Computed values

compound & case & method & average O–Si bond length (2 bonds of the defect O, 64-site supercell, single k-point) [Å] \\
\hline
diamond cubic Si & complex formed by selenium at a substitutional site and an oxygen interstitial defect (Se_{Si}–Oᵢ), defect charge +1, Cs point symmetry & PBEsol at r²SCAN's lattice & 1.632 \\